Computed values

Ca2ZrVO6 in P21/c; r2SCAN+U; minimum V–O interatomic distance: 1.90 angstrom; minimum Zr–O interatomic distance: 2.06 angstrom; minimum Ca–O interatomic distance: 2.34 angstrom